DFT results

Cs2AgBi (Cmcm) / DFT-PBE / cell volume per atom 46.1 A^3/atom
Ti8O (P-3m1) / DFT-PBE / cell volume per atom 15.8 A^3/atom